Computed values

When Ca4VF10 (C2/m) is calculated with r2SCAN+U, the average volume per atom is 13.0 A^3/atom. We ran DFT-r2SCAN on SnSc4 (Imma, orthorhombic) and found that its average volume per atom is 23.1 A^3/atom. When MnAg2KCl6 (P1, triclinic) is calculated with r2SCAN+U+rVV10, the average volume per atom is 24.4 A^3/atom. When Rb2Cr2TiSe6 (C2/m) is calculated with r2SCAN+rVV10, the average volume per atom is 25.8 A^3/atom. When SrIrCuAl5 (Imm2) is calculated with DFT-r2SCAN, the average volume per atom is 18.4 A^3/atom. We ran DFT-r2SCAN on BiAuK4 (C2/c, monoclinic) and found that its average volume per atom is 40.4 A^3/atom. When Ca3PdPt8 (R3m) is calculated with DFT-r2SCAN, the average volume per atom is 18.1 A^3/atom. When NiFe5Si2 (P-4m2, tetragonal) is calculated with DFT-r2SCAN, the average volume per atom is 11.1 A^3/atom.